We ran HSE06-D3(BJ)//r²SCAN+rVV10 on the reaction SiH2Cl2(g) → SiH2Cl* + Cl* (dissociative adsorption; the two halves go to facing atoms of two dimer rows) at whichever two nearby dimer atoms give the lowest path (bare Ge and bare Ge) on clean Ge(001)-2×1, strained by −1.5% in its plane (2.48 nm² cell) (remark: not checked against measurements) and found that its ΔE_ads before reaction (negative if bound) is -0.59 eV, its ΔE_rxn from the separated reactants to the product is -1.30 eV and its energy of reaction from isolated reactants to product, at the best site identified is -1.35 eV.
When the reaction BH3(g) + H* → BH2* + H2(g) (exchange with a surface group; the two bonds swap partners) at a surface Si atom on H-covered pseudomorphic Si₀.₇₅Ge₀.₂₅(001)-2×1 with the in-plane lattice of Si, film strain −1.0% (surface cell area 2.36 nm²) is calculated with r²SCAN+rVV10 (remark: one random arrangement of the alloy; other bonds change too), the B-Si internuclear distance across the new bond in the optimized product structure is 1.92 angstrom.
We ran PBE0-D3(BJ)//ωB97X-D3(BJ) on the NH₂⁺ + ZrF + 2e⁻ fragmentation channel of gas-phase ZrF(NH₂) under electron impact (remark: not checked against measurements; a ground state's spin is unsure) and found that its thermochemical threshold Eth(0 K) is 15.55 eV.
When dissolved Ni in Ta₂C (No. 164) (rich limits from the elemental reference phases or the onset of spontaneous vacancy formation, neglecting secondary compound phases) is calculated with PBEsol on r²SCAN geometries (remark: the same calculation in r2SCAN missed its lab check), the Q (V_Ta mechanism, equilibrium, Ta-rich, from the most stable site) is 8.12 eV and the activation energy for Ta-vacancy-mediated diffusion at equilibrium under C-rich conditions, referenced to the most stable site is 7.12 eV.
We ran harmonic transition-state theory on optB88-vdW//rev-vdW-DF2 on the reaction SiHF3* → SiHF2* + F* on Si/Ti-terminated C54-TiSi2(131) (axes a < b < c) (remark: the same calculation in rev-vdW-DF2 missed its lab check on barriers; the barrier may be too low, as DFT didn't follow the whole path) and found that its log10 of the forward rate constant in s⁻¹ at 200 °C is 12.0, its log10 of the forward rate constant in s⁻¹ at 300 °C is 12.1, its log10 of the forward rate constant in s⁻¹ at 400 °C is 12.1, its log10 kb (s⁻¹ per site, unit coverages) at 300 °C is 5.6 and its log10 of the probability of reaction per surface impingement from the gas at 300 °C is 0.0.
We ran optB88-vdW//rev-vdW-DF2 on the reaction Mo((CH3)3CN)2(N(CH3)2)2* → Mo((CH3)3CN)2(N(CH3)2)* + N(CH3)2* on Si-terminated hexagonal MoSi2(10-11) (remark: the same calculation in rev-vdW-DF2 missed its lab check) and found that its ETS − EIS, with the adsorbed reactant as initial state is 0.08 eV and its transition-state level on the energy profile, with the gas-phase reactant as zero is -2.33 eV.
When defect complex of an oxygen vacancy and an added sulfur atom near the a-SiO₂/a-InGaZnO₄ heterointerface (model 2) (1.3 Å from interface 2 on the amorphous InGaZnO₄ side) is calculated with DFT-HSE06 (remark: one site in one model; its depth differs with its charge), the M_tot (spin) for charge state +3 is 1 Bohr magnetons, the minimum bond length at the S atom (S–O bond), charge state +3 is 1.594 angstrom, the IAO charge on the sulfur atom (q = +3) is 0.51 e and the Hirshfeld spin moment of the S atom carrying the most spin, charge state +3 is 0.50 Bohr magnetons.
When the Fᵢ defect in Al₃Ti (No. 139) (Al3Ti-type structure) is calculated with PBEsol + defect scattering theory (remark: not checked against measurements), the direction-averaged residual resistivity per atomic percent in the dilute limit is 18.0 μΩ cm per at.%.
When SiH₃(ads) on NiSi(111), mixed Ni–Si termination (1.16 nm² surface supercell) is calculated with rev-vdW-DF2, the work function of the adsorbate-covered surface at 0.9 per nm² is 4.89 eV, the mean net charge per adsorbate from Bader analysis, coverage 0.9 per nm² is 0.07 e, the work function of the adsorbate-covered surface at 2.6 per nm² is 4.67 eV, the mean net charge per adsorbate from Bader analysis, coverage 2.6 per nm² is 0.03 e, the work function of the adsorbate-covered surface at 3.5 per nm² is 4.59 eV and the mean net charge per adsorbate from Bader analysis, coverage 3.5 per nm² is 0.00 e.
We ran scalar-relativistic r²SCAN on the isolated neutral Co–Nb diatomic system (lowest potential curve found, separated-atom asymptote set to zero) (remark: not checked against measurements) and found that its E_int at R = 0.6 Å is 984.3 eV, its E_int at R = 0.7 Å is 530.7 eV and its E_int at R = 0.8 Å is 292.6 eV.
When CH3CH2CH2CH2 adsorbed on Si-terminated NbSi2(10-12) is calculated with RPBE//rev-vdW-DF2 (remark: the same calculation in rev-vdW-DF2 missed its lab check), the formation energy (reference species: CH₄(g), H₂(g)) is 2.81 eV.
When the initial uptake of Hf(NO3)4 with no inhibitor on bare Cu(111) vs. a-Al₂O₃ (7.2 OH/nm²) (p_precursor = 10 Pa) is calculated with transition-state theory on r²SCAN+rVV10 (no better than guessing on published processes) (remark: this method missed its lab check on sticking probabilities; first steps on ideal surfaces, not a film's selectivity; one patch of a glass that a learned potential made; the slab has a lower form; this approach missed its lab check on selectivity; uptake on Al2O3 may be too high; uptake on Cu(111) may be too high), the log10 of the relative uptake rate on Cu(111) versus Al₂O₃ at 150 °C is 0.0, the log10 of the relative uptake rate on Cu(111) versus Al₂O₃ at 250 °C is 0.0 and the log10 of the relative uptake rate on Cu(111) versus Al₂O₃ at 350 °C is 0.0.
When the (5 -1 1) surface of RuAl (No. 221) (unreconstructed, vicinal to Al-ended (100), lowest-energy edge termination in PBEsol at midway chemical potentials, whose least coordinated atom is Al with 6 neighbours, stoichiometric) is calculated with LDA on rescaled PBEsol geometries (remark: not checked against measurements), the surface energy (chemical potentials midway between the pure elements' limits) is 1.80 J/m².
We ran r²SCAN-D4//ωB97X-D3(BJ) on the OH⁺ + YI₂ + 2e⁻ fragmentation channel of gas-phase YI₂(OH) under electron impact (remark: not checked against measurements) and found that its thermochemical threshold Eth(0 K) is 18.55 eV.
When ThCr2Si2-type BaRu₂As₂ (r²SCAN geometry) is calculated with r²SCAN + SOC, the Fermi velocity averaged over the Fermi surface is 4.79 ×10⁵ m/s.
We ran ωB97M-V//ωB97X-D3(BJ) on the gas-phase dissociative ionization e⁻ + TeH(tBu) → TeH⁺ + tBu + 2 e⁻ (remark: not checked against measurements) and found that its thermochemical threshold Eth(0 K) is 11.01 eV.
We ran PBE0-D3(BJ)//ωB97X-D3(BJ) on the gas-phase dissociation WCl2Br3 → WClBr3 + Cl (remark: not checked against measurements) and found that its bond dissociation energy D_0 is 2.72 eV.
When the gas-phase dissociation RhOF2 → RhF2 + O is calculated with ωB97M-V//ωB97X-D3(BJ) (remark: not checked against measurements; unsure, as CCSD(T) disagrees), the bond dissociation energy D_0 is 2.79 eV.
We ran PBE0-D3(BJ)//ωB97X-D3(BJ) on electron-impact cracking of InH₂(NH₃) gas to InH₂⁺ + NH₃ + 2e⁻ (remark: not checked against measurements) and found that its thermochemical threshold Eth(0 K) is 7.30 eV.
When an O atom (bonded to 3 In; 3.75 Å from the defect) at interstitial H (charge +1; as a hydroxyl; nearest metals In at 2.6 Å, In at 2.6 Å, In at 2.6 Å, In at 3.1 Å and In at 3.5 Å) in amorphous In₂O₃ is calculated with LAK on r²SCAN geometries (remark: such values missed their lab check; a learned potential made the glass), the ¹⁷O quadrupole coupling C_Q (eQV_zz/h) is 5.34 MHz.
When the isolated neutral H–K diatomic system (lowest potential curve found, separated-atom asymptote set to zero) is calculated with scalar-relativistic ωB97M-V (remark: not checked against measurements), the E_int at R = 0.6 Å is 42.55 eV, the E_int at R = 0.7 Å is 26.71 eV, the E_int at R = 0.8 Å is 17.70 eV, the E_int at R = 0.9 Å is 12.27 eV, the E_int at R = 1 Å is 8.451 eV and the E_int at R = 1.1 Å is 5.756 eV.
We ran PBEsol ΔSCF on r²SCAN+rVV10 geometries on an O atom (bonded to C; one of 4 alike) of intact adsorbed Mo(CO)6 on bare NiAl(110) (coverage 1.08 per nm²) (remark: its lab check passed, but had no case like this; at best metastable, as a reacted form is lower) and found that its BE(O 1s) relative to the Fermi edge with single-line experimental calibration is 532.75 eV.
We ran harmonic transition-state theory on r²SCAN+rVV10//rev-vdW-DF2 on the reaction SiI2OCH(CH2N(CH3)2)(CH3)* → dmap* + SiI2* on Ni-terminated δ-Ni2Si(100) (axes b < a < c) (dmap: 1-dimethylamino-2-propoxide) (remark: the same calculation in rev-vdW-DF2 missed its lab check on barriers; a bond is so stretched that an adsorbate may be little more than its pieces; a lower path, on which other bonds change too, may exist) and found that its log10 kb (s⁻¹ per site, unit coverages) at 300 °C is 2.0.
When the etch step (*Si)Ge(OH)3 + HF(g) + H2O(g) → *SiH + GeF(OH)3(g) + H2O(g) (HF breaking the last Ge-Si back bond, with H2O as the proton's relay) on Si(111) with one H on each top Si atom (surface unit cell of 1.15 nm²) is calculated with ωB97M-V//r²SCAN+rVV10 with a CCSD(T) cluster correction (remark: not checked against measurements), the joint adsorption energy of both molecules prior to reaction, with negative values for bound states is -1.02 eV, the overall reaction energy, separated reactants to separated products is -0.03 eV, the reaction energy to the adsorbed products, referenced to the separated reactants, excluding desorption is -0.74 eV and the total desorption energy of both volatile products is 0.72 eV.